| Compound | Space group | Method | Result |
|---|---|---|---|
| monoclinic lanthanum gallium selenide LaGaSe2 | Pm | r2SCAN+rVV10 and r2SCAN | single-crystal elastic constant C46 -0.2 GPa |
| Mg2AlVO6 | R3 | r²SCAN | single-crystal elastic constant C11 340 GPa; single-crystal elastic constant C12 127 GPa; single-crystal elastic constant C13 78.1 GPa; single-crystal elastic constant C33 287 GPa; single-crystal elastic constant C44 69.6 GPa; single-crystal elastic constant C14 35.9 GPa |
| monoclinic bismuth ruthenium oxide BiRuO4 | Pc | r2SCAN and PBEsol+U | single-crystal elastic constant C46 -33.2 GPa |
| monoclinic NH4BAsO4F | Cc | r2SCAN+rVV10 and r2SCAN | single-crystal elastic constant C46 -1.0 GPa |
| orthorhombic yttrium copper sulfide YCuS2 | P212121 | r²SCAN | single-crystal elastic constant C11 112 GPa; single-crystal elastic constant C12 61.1 GPa; single-crystal elastic constant C13 67.1 GPa; single-crystal elastic constant C22 113 GPa; single-crystal elastic constant C23 55.2 GPa; single-crystal elastic constant C33 128 GPa |
| monoclinic Cu2MgSiTeSe3 | Cm | r²SCAN | single-crystal elastic constant C11 103 GPa; single-crystal elastic constant C12 35.3 GPa; single-crystal elastic constant C13 49.2 GPa; single-crystal elastic constant C22 106 GPa; single-crystal elastic constant C23 52.3 GPa; single-crystal elastic constant C33 77.9 GPa |
| La2AgInS5 | Cmc21 | r²SCAN | single-crystal elastic constant C11 136 GPa; single-crystal elastic constant C12 48.2 GPa; single-crystal elastic constant C13 51.9 GPa; single-crystal elastic constant C22 90.6 GPa; single-crystal elastic constant C23 42.7 GPa; single-crystal elastic constant C33 99.3 GPa |
| C5H12CdCl3N | Cc | r2SCAN+rVV10 and r2SCAN | single-crystal elastic constant C11 32.9 GPa; single-crystal elastic constant C12 13.3 GPa; single-crystal elastic constant C13 10.5 GPa; single-crystal elastic constant C22 25.7 GPa; single-crystal elastic constant C23 10.3 GPa; single-crystal elastic constant C33 33.4 GPa |
| monoclinic AgMg3(CO3)4 | C2 | r2SCAN and HSE06 | single-crystal elastic constant C11 151 GPa; single-crystal elastic constant C12 83.9 GPa; single-crystal elastic constant C13 83.1 GPa; single-crystal elastic constant C22 220 GPa; single-crystal elastic constant C23 50.1 GPa; single-crystal elastic constant C33 184 GPa |
| monoclinic strontium tin selenide SrSn3Se4 | Pm | r2SCAN+rVV10 and r2SCAN | single-crystal elastic constant C46 0.1 GPa |
| orthorhombic Ag2CdSiTe2Se2 | Fmm2 | r2SCAN+rVV10 and r2SCAN | single-crystal elastic constant C44 13.3 GPa; single-crystal elastic constant C55 18.8 GPa; single-crystal elastic constant C66 8.7 GPa |
| monoclinic ordered Sc0.25Ga0.75N | Cm | r²SCAN | single-crystal elastic constant C11 289 GPa; single-crystal elastic constant C12 110 GPa; single-crystal elastic constant C13 128 GPa; single-crystal elastic constant C22 313 GPa; single-crystal elastic constant C23 118 GPa; single-crystal elastic constant C33 291 GPa |
| orthorhombic MgSiAsP | I212121 | r²SCAN | single-crystal elastic constant C11 116 GPa; single-crystal elastic constant C12 49.4 GPa; single-crystal elastic constant C13 59.8 GPa; single-crystal elastic constant C22 119 GPa; single-crystal elastic constant C23 59.8 GPa; single-crystal elastic constant C33 82.4 GPa |
| monoclinic copper aluminum ditelluride | Pm | r2SCAN+rVV10 and r2SCAN | single-crystal elastic constant C46 -1.4 GPa |
| orthorhombic rubidium pentasulfide | P212121 | r2SCAN+rVV10 and r2SCAN | single-crystal elastic constant C44 6.7 GPa; single-crystal elastic constant C55 7.0 GPa; single-crystal elastic constant C66 8.5 GPa |
| monoclinic ordered In0.125Ga0.875N | Cm | r²SCAN | single-crystal elastic constant C11 370 GPa; single-crystal elastic constant C12 97.3 GPa; single-crystal elastic constant C13 98.0 GPa; single-crystal elastic constant C22 333 GPa; single-crystal elastic constant C23 129 GPa; single-crystal elastic constant C33 336 GPa |
| ullmannite-type IrSbS | - | r²SCAN | single-crystal elastic constant C11 316 GPa; single-crystal elastic constant C12 69.4 GPa; single-crystal elastic constant C44 82.4 GPa |
| tetragonal iron titanium tantalum oxide FeTiTaO6 | P42nm | r2SCAN+U and HSE06 | single-crystal elastic constant C11 289 GPa; single-crystal elastic constant C12 194 GPa; single-crystal elastic constant C13 161 GPa; single-crystal elastic constant C33 467 GPa; single-crystal elastic constant C44 113 GPa; single-crystal elastic constant C66 213 GPa |
| tetragonal AgAlSiSe4 | I-4 | r2SCAN+rVV10 and r2SCAN | single-crystal elastic constant C16 0.6 GPa |
| monoclinic Li2SO4·H2O | P21 | r²SCAN | single-crystal elastic constant C11 57.8 GPa; single-crystal elastic constant C12 13.4 GPa; single-crystal elastic constant C13 22.1 GPa; single-crystal elastic constant C22 55.9 GPa; single-crystal elastic constant C23 17.8 GPa; single-crystal elastic constant C33 57.8 GPa |
| orthorhombic Sr3O2(AsO4) | Cmc21 | r2SCAN and HSE06 | single-crystal elastic constant C44 36.5 GPa; single-crystal elastic constant C55 37.3 GPa; single-crystal elastic constant C66 17.3 GPa |
| monoclinic MnAl2Se2S2 | C2 | r2SCAN and HSE06 | single-crystal elastic constant C46 -0.3 GPa |
| rhombohedral K2Ca2(CO3)3 | R3 | r²SCAN | single-crystal elastic constant C15 -0.6 GPa |
| monoclinic TeSO4 | Cc | r²SCAN | single-crystal elastic constant C46 -9.3 GPa |
| Zn2MoO4(TeO3) | P21 | r²SCAN | single-crystal elastic constant C11 123 GPa; single-crystal elastic constant C12 39.7 GPa; single-crystal elastic constant C13 48.0 GPa; single-crystal elastic constant C22 57.1 GPa; single-crystal elastic constant C23 33.0 GPa; single-crystal elastic constant C33 92.3 GPa |
| hexagonal yttrium manganese gallium sulfide Y3MnGaS7 | P63 | r2SCAN and HSE06 | single-crystal elastic constant C11 112 GPa; single-crystal elastic constant C12 33.9 GPa; single-crystal elastic constant C13 42.3 GPa; single-crystal elastic constant C33 101 GPa; single-crystal elastic constant C44 42.0 GPa |
| Hg(IO3)2 | P21 | r2SCAN+rVV10 and r2SCAN | single-crystal elastic constant C44 22.4 GPa; single-crystal elastic constant C55 16.8 GPa; single-crystal elastic constant C66 26.7 GPa; single-crystal elastic constant C15 2.8 GPa; single-crystal elastic constant C25 -2.0 GPa; single-crystal elastic constant C35 -5.5 GPa |
| Bi5CuS8 | C2 | r²SCAN | single-crystal elastic constant C11 73.4 GPa; single-crystal elastic constant C12 36.4 GPa; single-crystal elastic constant C13 33.6 GPa; single-crystal elastic constant C22 87.3 GPa; single-crystal elastic constant C23 21.9 GPa; single-crystal elastic constant C33 65.2 GPa |
| rhombohedral Ca2BiSbO6 | R3 | r²SCAN | single-crystal elastic constant C11 226 GPa; single-crystal elastic constant C12 112 GPa; single-crystal elastic constant C13 87.2 GPa; single-crystal elastic constant C33 134 GPa; single-crystal elastic constant C44 58.8 GPa; single-crystal elastic constant C14 1.1 GPa |
| orthorhombic Cu2ZnGeSe2S2 | Pmn21 | r²SCAN | single-crystal elastic constant C11 125 GPa; single-crystal elastic constant C12 54.0 GPa; single-crystal elastic constant C13 40.6 GPa; single-crystal elastic constant C22 117 GPa; single-crystal elastic constant C23 41.8 GPa; single-crystal elastic constant C33 151 GPa |
| orthorhombic ordered SnSe0.5S0.5 | Pmn21 | r2SCAN+rVV10 and r2SCAN | single-crystal elastic constant C11 80.6 GPa; single-crystal elastic constant C12 14.4 GPa; single-crystal elastic constant C13 32.7 GPa; single-crystal elastic constant C22 54.6 GPa; single-crystal elastic constant C23 17.9 GPa; single-crystal elastic constant C33 35.9 GPa |
| tetragonal calcium copper tin sulfide CaCu2SnS4 | I-42m | r²SCAN | single-crystal elastic constant C11 86.2 GPa; single-crystal elastic constant C12 62.9 GPa; single-crystal elastic constant C13 56.4 GPa; single-crystal elastic constant C33 62.2 GPa; single-crystal elastic constant C44 18.6 GPa; single-crystal elastic constant C66 21.5 GPa |